## 3R-molybdenum diselenide (space group R3m), -1% uniaxial strain along [0001]
rev-vdW-DF2 results
electron band mass: 0.59 m0
measured: MoSe2 (P63/mmc): electron mass = 0.8 m_e (monolayer)

## GaKBr6 (space group P1), -3% uniaxial strain along [001]
r2SCAN results
remark: doubtful: the k-points may have missed a band edge, or a crossing of bands
electron band mass: 2.76 m0

## Mg6STe5 (space group P3m1)
LDA results
electron band mass: 0.24 m0

## AlB5N5As (space group P-6m2)
rev-vdW-DF2 results
electron band mass: 0.13 m0

## GeSe2 (germanium diselenide) (space group I-42d), at 6 GPa
mBJ results
electron band mass: 0.42 m0

## Al2MgSiO6 (space group R-3)
r2SCAN results
electron band mass: 0.40 m0

## Sr2CaGa2P4 (space group P1), +1.5% uniaxial strain along [100], other dimensions held
r2SCAN results
electron band mass: 0.43 m0

## Ga4InP2As3 (space group Imm2), -3% biaxial strain in the (001) plane
r2SCAN results
electron band mass: 0.08 m0

## Cd2BeSSe2 (space group Imm2)
LMBJ results
electron band mass: 0.23 m0

## Al5Ga2Sb7 (space group R3m), +1% biaxial strain in the (0001) plane
r2SCAN results
electron band mass: 0.12 m0

## TaCs3Se4 (space group I-42m)
MN15-L results
remark: doubtful
electron band mass: 0.88 m0

## C4H6N4O3S2 (space group P-1), -1.5% biaxial strain in the (100) plane
r2SCAN+D4 results
remark: doubtful
electron band mass: 3.47 m0

## SrGeH6 (space group Fm-3m)
SCAN results
electron band mass: 0.38 m0

## C16H10CdN4O2 (space group P-1)
HSE12s results
remark: doubtful
electron band mass: 6.67 m0

## TlBa2PCl2 (space group P-6m2), +4.5% biaxial strain in the (0001) plane, other dimensions held
LDA results
electron band mass: 0.29 m0

## PbI2, sheet, +0.5% biaxial strain in its plane
r2SCAN results
electron band mass: 0.29 m0

## BaMg2O3 (space group Immm)
PBEsol results
electron band mass: 0.54 m0

## CdSbO2F (space group P21/m), -2% uniaxial strain along [010]
r2SCAN+D3(BJ) results
electron band mass: 1.00 m0

## NbScPbBaO6 (space group R3)
r2SCAN results
electron band mass: 0.88 m0

## AlInSrF6 (space group P312)
rMS-RPBEl results
electron band mass: 1.05 m0

## Pb2ZnWO6 (space group Fm-3m)
r2SCAN results
electron band mass: 1.41 m0

## Cu2TlCsBr4 (space group I222), on the lattice of CsTlCu2Cl4
r2SCAN results
electron band mass: 3.84 m0

## InAg2LiCl6 (space group R3)
WC results
electron band mass: 0.42 m0

## Pt3SnS8 (space group C2/m), +1.2% biaxial strain in the (100) plane
r2SCAN+rVV10 results
electron band mass: 0.42 m0